Simulation summary

* GaN in the flat-layer P6_3/mmc-type hexagonal structure (planarity imposed), 33.3% of cation sites occupied by Lu, clamped to the wurtzite phase's (0001) plane at -2% biaxial strain, one quasi-random Ga32Lu16N48 cell: r2SCAN+rVV10 average Bader charge per Ga atom 1.62 e, average Bader charge per Lu atom 1.94 e, average Bader charge per N atom -1.73 e